{"compound": "Ru2NbTi(110) slab", "space_group": "P4/mmm", "system": "film thickness 6.5 Å", "method": "r2SCAN meta-GGA", "remark": "doubtful", "DOS near E_F (about ±0.2 eV) [states/eV per atom]": 0.781}
{"compound": "NdOBr", "space_group": "P4/nmm", "method": "HSE06+SOC", "maximum local spin moment [Bohr magnetons]": 2.776, "maximum on-site orbital magnetic moment (absolute value) [Bohr magnetons]": 2.846}
{"compound": "Pb2SeTe", "space_group": "Pmmn", "system": "neutral F interstitial, 32-atom cell", "method": "r2SCAN meta-GGA", "maximum atomic displacement in the host lattice [angstrom]": 0.389}
{"compound": "PdPtCa2(110) slab", "space_group": "Fm-3m", "system": "film thickness 4.9 Å", "method": "r2SCAN+SOC", "DOS near E_F (about ±0.2 eV) [states/eV per atom]": 0.381}
{"compound": "hP12-WB2", "space_group": "P63/mmc", "system": "Co substituting for W, 1 in 16", "method": "r2SCAN meta-GGA", "cell length a [angstrom]": 3.003, "unit cell dimension c [angstrom]": 13.95, "average distance from the impurity site to the 10 nearest atoms [angstrom]": 2.351, "ΔV/V (per-atom volumes) [%]": -0.590}
{"compound": "GaPdMg3", "space_group": "Pmmn", "method": "PET-MAD-S 1.6 (machine-learned potential)", "compression modulus [GPa]": 63}
{"compound": "VMg3O4", "space_group": "P2/c", "system": "neutral vanadium-on-Mg antisite defect (site 2 of 3), 32-atom supercell", "method": "r2SCAN meta-GGA", "net spin magnetic moment per cell [Bohr magnetons]": 3, "maximum local spin moment [Bohr magnetons]": 2.304}
{"compound": "Cu4AgTi", "space_group": "F-43m", "system": "Li-on-Cu substitution (Li(Cu)), 1/16 substitution", "method": "r2SCAN+SOC", "remark": "doubtful: it includes the strain energy of another functional's geometry", "energy of substitution [eV]": 0.16}
{"compound": "GaZr2Hf2Si", "space_group": "C2", "method": "PET-MAD-S 1.6 (machine-learned potential)", "speed of sound (shear waves, polycrystal) [km/s]": 2.777, "elastic Debye temperature θ_D [K]": 339.7}
{"compound": "ordered ZnS0.6Se0.4(010) slab", "space_group": "Imm2", "system": "film thickness 9.7 Å", "method": "MACE-MPA-0 (machine-learned potential)", "surface energy per unit area [J/m^2]": 0.44}
{"compound": "RuTaTi4(010) slab", "space_group": "C2/m", "system": "film thickness 11.1 Å", "method": "optB88-vdW", "DOS near E_F (about ±0.2 eV) [states/eV per atom]": 1.315}
{"compound": "In3Sc3YN7", "space_group": "Cm", "method": "HSE06 hybrid DFT", "theoretical largest energy gap near the Fermi level [eV]": 2.518, "theoretical energy gap between occupied and unoccupied states [eV]": 2.518}